DFT results

PBEsol run on molybdenum (Mo) in Im3̄m, 71° mixed 1/2⟨111⟩ dislocation, Burgers vector b = 1/2⟨111⟩, line direction ξ = ⟨111⟩, glide on (110), dipole supercell, d_core–core = 22 Å (remark: not checked against measurements) finished: dislocation core energy with the core cutoff radius set to b = 0.574 eV/Å, dislocation formation volume per unit length = 2.5 Å³/Å
PBEsol run on Ag in Fm-3m, 1/2⟨110⟩ 60° dislocation, Burgers vector 1/2⟨110⟩, line along ⟨110⟩, glide plane (111), dipole array with cores 25 Å apart (remark: not checked against measurements; includes a splitting whose width the cell sets) finished: dislocation core energy with the core cutoff radius set to b = 0.061 eV/Å